{"formula": "wurtzite AlN", "case": "C_N–Ti_Al complex, charge -1, spin 1/2, about Cs symmetry, nucleus: Al with 4 N at 1.85 to 1.91 Å, 3.14 Å from the atom with the most spin, mean of 2 alike", "xc": "PBEsol on HSE06 geometries", "quadrupole coupling eQVzz/h of ²⁷Al [MHz]": -3.56, "net spin on the atom (in its Voronoi cell) [electrons]": 0.017}
{"formula": "cubic tantalum nitride (TaN)", "sg": "No. 225", "case": "free-standing (111) slab, 2.92 nm thick,, 23-atomic-layer slab, Ta termination on both surfaces, 300 K, current ∥ [1-21]", "xc": "DFT-r2SCAN", "remark": "not checked against measurements", "ballistic conductance per width [G₀/nm]": 34.8, "ballistic conductance per cross-sectional area [×10¹⁵ S/m²]": 0.923, "ratio to the bulk's ballistic conductance per area": 0.558, "ratio to the bulk's conductivity (at the same constant relaxation time)": 0.396}
{"formula": "wurtzite BeO", "case": "La_Be, net charge +1 e", "xc": "DFT-PBEsol", "on-site force constant of La (softest direction) [eV/Å²]": 24.8, "on-site force constant of La (intermediate direction) [eV/Å²]": 24.8, "on-site force constant of La (stiffest direction) [eV/Å²]": 29.9}
{"formula": "N2 on EtCp-precovered Ir(111) (1.9 EtCp/nm²)", "case": "1.61 nm² of surface per periodic cell", "xc": "r2SCAN+rVV10//rev-vdW-DF2", "remark": "the same calculation in rev-vdW-DF2 missed its lab check on clean surfaces; the clean surface's cell may differ in width", "change in adsorption energy from the clean surface (positive if weaker) [eV]": 0.12}